{"compound": "Mg2NbN3", "space_group": "C2/c", "system": "V on Mg's site, in the growth that favours it most", "method": "r²SCAN with HSE06 band edges", "remark": "further charges may be stable", "E_f(q = +3, EF = E_VBM) [eV]": -3.01, "E_f(q = +2, EF = E_VBM) [eV]": -2.11, "E_f(q = +1, EF = E_VBM) [eV]": -0.79, "E_f(q = 0, EF = E_VBM) [eV]": 1.39, "E_f(q = -1, EF = E_VBM) [eV]": 3.54}
{"compound": "Ca3MgO4", "space_group": "Pmmm", "system": "(001) surface, ending in half a plane of CaO over Ca", "method": "r2SCAN meta-GGA", "surface energy per unit area [J/m²]": 1.2}